First-principles data

ωB97M-V/SMD//B3LYP-D4 gives the aqueous cleavage of the Si-Si bond of SiH(OSiH3)(SiH3)-SiH3 (a cluster model of silicon's native oxide) by HF2⁻ with NH4⁺ (associative mechanism, 3 additional explicit waters, preformed etchant complex at 1 mol/L) (remark: this method missed its lab check) an electronic energy of the post-reactive complex measured from the reactants at infinite separation of -159.6 kJ/mol.
ωB97M-V/SMD//B3LYP-D4 predicts that the aqueous oxidation of the Si-Ge bond of Si(OH)3-Ge(GeH3)3 (a cluster model of SiGe) by peracetic acid (3 further explicit waters, etchant at 1 mol/L, multistep oxidation) (remark: this method missed its lab check) has an electronic energy of the post-reactive complex measured from the reactants at infinite separation of -522.3 kJ/mol.
ωB97M-V/SMD//B3LYP-D4 predicts that HCl-induced Zr–O bond scission in Zr(OSiH3)2(OH)-OSiH3 (a cluster representing zirconium silicate) in water (3 additional explicit water molecules, 1 M preassociated etchant, incoming ligand binds to the metal first) (remark: this method missed its lab check; includes the metal's uptake of water; the metal may hold too few waters; forms with a further bridge, which can be much lower, were left out) has an electronic energy of the post-reactive complex measured from the reactants at infinite separation of -116.7 kJ/mol.
ωB97M-V/SMD//B3LYP-D4 predicts that Si–O bond cleavage in Si(OH)3-OSi(OH)3 (a cluster model of SiO2) by HF in aqueous solution (2 extra explicit H2O, [etchant] = 1 M, associative pathway) (remark: this method missed its lab check) has an electronic energy of the post-reactive complex measured from the reactants at infinite separation of -61.1 kJ/mol.
ωB97M-V/SMD//B3LYP-D4 predicts that the reaction SiH(SiH3)2-SiH3 + OH⁻ (Si-Si cleavage, aqueous, Si cluster model) (4 extra explicit H2O, [etchant] = 1 M, associative pathway) (remark: this method missed its lab check) has an electronic energy of the post-reactive complex measured from the reactants at infinite separation of -111.0 kJ/mol.
ωB97M-V/SMD//B3LYP-D4 predicts that HF attack on a Ge(OH)3-OSiH3 cluster representing oxidized SiGe with Ge–O bond rupture in aqueous medium (6 extra explicit H2O, [etchant] = 1 M, associative pathway) (remark: this method missed its lab check) has an electronic energy of the post-reactive complex measured from the reactants at infinite separation of -49.5 kJ/mol.